Calculated properties

Calculations on cubic Ni₆Ca₃Ge₂ [Im3̄m] with r2SCAN yield a plasma frequency of 2.39 eV, a rms Fermi velocity of 2.55 ×10⁵ m/s and a resistivity times mean free path of 24.0 ×10⁻¹⁶ Ω m².
With r²SCAN+rVV10, we obtain for monoclinic PtBa₄N [C2/m] a plasma frequency of 1.74 eV, a rms Fermi velocity of 3.04 ×10⁵ m/s, a resistivity times mean free path of 52.7 ×10⁻¹⁶ Ω m², a lowest plasma frequency of 0.69 eV, a highest plasma frequency of 2.75 eV and a resistivity times mean free path along best axis of 22.1 ×10⁻¹⁶ Ω m².
Calculations on orthorhombic Ni₂Mn₃Y [Amm2] with r2SCAN yield a plasma frequency of 2.63 eV, a rms Fermi velocity of 2.65 ×10⁵ m/s, a resistivity times mean free path of 21.1 ×10⁻¹⁶ Ω m², a lowest plasma frequency of 2.17 eV, a highest plasma frequency of 3.18 eV and a resistivity times mean free path along best axis of 14.9 ×10⁻¹⁶ Ω m².
Calculations on UFe5Si3 [P4/mmm] with r2SCAN yield a plasma frequency of 3.72 eV, a rms Fermi velocity of 3.29 ×10⁵ m/s, a resistivity times mean free path of 13.8 ×10⁻¹⁶ Ω m², a lowest plasma frequency of 3.37 eV, a highest plasma frequency of 3.89 eV and a resistivity times mean free path along best axis of 13.7 ×10⁻¹⁶ Ω m².